Simulation summary

According to rev-vdW-DF2, CH3OH(a) → CH3(a) + OH(a) on Mo(321) precovered with 2.7 × 10¹⁴ CH2CHCH2/cm² (1.11 nm² cell) (remark: this method missed its lab check on clean surfaces' barriers; a structure isn't fully relaxed; any barrier to entering the layer is left out) has an apparent activation energy relative to the gas-phase reactant of 0.05 eV.
According to ωB97M-V/C-PCM//B3LYP-D4, the cleavage of the In–O bond by HCl in water for the InCl2(H2O)-OIn(OH)2(H2O) cluster model of In2O3 (3 further explicit waters, etchant at 1 mol/L, its parts already together, a path on which the metal first binds the new group) (remark: this method missed its lab check; includes the metal's uptake of water; the metal may hold too few waters; forms with a further bridge, which can be much lower, were left out) has a ΔG(separated reactants → reactant complex) at 25 °C of -104.6 kJ mol⁻¹, a G_rel of the 1st TS (forming In–Cl bond, 25 °C, zero at separated reactants) of -108.0 kJ mol⁻¹, a Gibbs energy with respect to the infinitely separated reactants of the intermediate with the bond intact and a new group other than water coordinated to the metal at 25 °C of -148.3 kJ mol⁻¹, a Gibbs free energy of TS2 (In–O bond cleavage) relative to the separated reactants at 25 °C of -99.5 kJ mol⁻¹ and a G(product complex) − G(separated reactants) at 25 °C of -102.2 kJ mol⁻¹.
At the rev-vdW-DF2 level, adsorbed CCHCHCHCHC on Pt(111) shows a shortest C-Pt distance (adsorbate C, surface Pt) of 2.00 Å and a longest C-C bond length in the adsorbate of 1.42 Å.
At the rev-vdW-DF2//r²SCAN+rVV10 level, the reaction O-Zr(NEtMe)3* → O-Zr(NEtMe)(NMeCHMe)* + HNEtMe (hydrogen transfer between ligands; following O-H* + Zr(NEtMe)4 → O-Zr(NEtMe)3* + HNEtMe; the grafted Zr is bonded to one O and one OH of the surface) on α-cristobalite SiO2(101) with 4.9 single silanols per nm² (1.63 nm² cell) (remark: not checked against measurements; other bonds change too) shows an energy of reaction including desorption of the gaseous product of 1.63 eV, a surface reaction energy before desorption of the gaseous product of 0.43 eV and an energy of desorption of the volatile reaction product of 1.19 eV.
At the ωB97M-V//r²SCAN+rVV10 level, the reaction WF5* → WF4* + F* (further dissociation; following WF6 → WF5* + F*; the grafted W is bonded to three O of the surface) on clean (0001) surface of the α polymorph of Al2O3 (1.37 nm² cell) (remark: not checked against measurements; the starting surface has a lower form) shows a reaction energy, E(products) − E(reactants) of -0.41 eV and a reaction energy for forming the product at the most favorable site found of -1.08 eV.
At the optB88-vdW//rev-vdW-DF2 level, the ligand-loss step in which adsorbed Al(CH3CH(CH2)CH3)(Cp) sheds its Cp ring, which stays adsorbed, leaving Al(CH3CH(CH2)CH3)*, on the NiAl(100) surface terminated by Al (remark: this method puts whole depositions too far uphill; an adsorbate's ring lies on the surface, and has nearly left its metal) shows a ΔE_rxn (species adsorbed separately) of -0.99 eV.
According to PBEsol ΔSCF on r²SCAN+rVV10 geometries, an N atom (in C2H6N; bonded to 2 C, and to Ge of the surface) of the adsorbed product of the step SiH(NMe2)3 → SiH(NMe2)2* + NMe2* on clean Ge(100)-p(2×2) surface with asymmetric dimers (coverage 0.78 per nm²) (remark: not checked against measurements; the product may have lower forms) has a N 1s core-level shift relative to N bonded to 2 C and Si in gas-phase SiH(NMe2)3 of -1.31 eV.
At the HSE06 level, the point defect Cr_{Sn} in rutile tin(IV) oxide (in its lowest form at each charge) (remark: the spin is unsure; not checked against measurements) shows a relaxation volume in charge state +1 with the Fermi level at the valence band maximum of -9.7 Å^3 and a relaxation volume for q = +1, EF at the CBM of -0.9 Å^3.